Simulation summary

TASK gives Zr(Nb) in NbMo2CrC2 (space group P3m1, #156) (1-in-4 replacement) (remark: doubtful: the average over energy may be far from the value at the Fermi level itself, and can even change the other way) a N(E) within ~0.4 eV of EF of 0.528 states/eV per atom.
r2SCAN meta-GGA gives LaYSc2Pt4 (space group P4/mmm, #123) a N(E) within ~0.4 eV of EF of 0.606 states/eV per atom.
r2SCAN meta-GGA gives Mn(Co) in Fe9Co2Pt (space group P4/mmm, #123) (1-in-4 replacement) a N(E) within ~0.4 eV of EF of 0.485 states/eV per atom, a spin polarization P close to the Fermi level of -33.41 %, a total magnetization of the cell of 57.92 μ_B and a maximum site-projected spin moment of 2.897 μ_B.
GGA-PBEsol gives a neutral Ta-on-Al antisite (12-fold site) in TaCoAl5 (space group P4/mmm) (28-atom cell) a N(E) within ~0.4 eV of EF of 0.459 states/eV per atom.
r2SCAN meta-GGA predicts that CoRh3Pt2Al8 (space group Cm, #8) has a N(E) within ~0.4 eV of EF of 0.305 states/eV per atom and an excess enthalpy over a mechanical mixture of R-3m Co2PtAl4 and R-3m Rh2PtAl4 of 3.510 meV per atom.
mBEEF gives Sc4Pt2NiZn (space group R-3m) a N(E) within ~0.4 eV of EF of 0.620 states/eV per atom.
HSE06 hybrid DFT predicts that Ru substituting for Ir (site 2 of 3) in Sc3Ir2Ni (space group P-3m1) (1 in 12) has a N(E) within ~0.4 eV of EF of 0.374 states/eV per atom.
GGA-PBEsol gives Hg(Zn) (site 1 of 2) in HfAu5Zn4 (space group P4/mmm, #123) (1-in-16 replacement) a N(E) within ~0.4 eV of EF of 0.385 states/eV per atom.
HISS predicts that Ti4VMo (space group Amm2, #38) has a N(E) within ~0.4 eV of EF of 0.680 states/eV per atom.
HSE06 hybrid DFT predicts that V(Si)^0 (site 8 of 8) in Si2CGe (space group Pm, #6) (supercell of 32 atoms) has a N(E) within ~0.4 eV of EF of 0.120 states/eV per atom.
BEEF-vdW predicts that Gd(Zr) in ordered Zr0.5Ti0.5Se2 (space group P2/m, #10) (1-in-4 replacement) has a N(E) within ~0.4 eV of EF of 0.265 states/eV per atom, a spin polarization P close to the Fermi level of 2.96 %, a total magnetization of the cell of 6.877 μ_B and a maximum site-projected spin moment of 6.738 μ_B.
GGA-PBEsol gives SrLa2Bi9 (space group P4/mmm, #123) a N(E) within ~0.4 eV of EF of 0.532 states/eV per atom.